Computed values

Within HISS, a (100)-oriented surface of indium tantalate (InTaO4) (space group Cmmm) (6.8 Å film) is found to have a calculated minimum vertical band gap of 3.705 eV.